Simulation summary

With HSE06 (VASP, on a learned potential's structure, cutoff ev: 600, fock grid: Normal, mesh: 4), we obtain for Si migration along the Si⁰–Si²⁺–O path at the Si(001)/SiO2 interface (model A, entry 38, Si–Si = 2.34 Å, ∠Si–O–Si = 143°) a formation energy referenced to the atom in crystalline Si of 4.45 eV.